{"compound": "PtPdRu6Si4", "space_group": "Pm", "method": "PBEsol", "calculated band gap [eV]": 0.00}